{"compound": "PdTeSe₄", "space_group": "#2", "method": "r2SCAN+rVV10", "volume [Å^3/atom]": 25.0}
{"compound": "LiMn₂AsO₆", "space_group": "#146", "method": "r2SCAN+U", "maximum on-site magnetic moment [μ_B]": 4.02, "net magnetization [T]": 0.99, "energy change from FM to the most stable non-FM ordering [meV per magnetic atom]": 7}
{"compound": "NbV3O8", "space_group": "Cm", "method": "r2SCAN+U", "E_f [eV per atom]": -2.62}
{"compound": "CuHgSCl", "space_group": "#10", "method": "r2SCAN+rVV10", "magnetic moment per atom [μB/atom]": 0.00}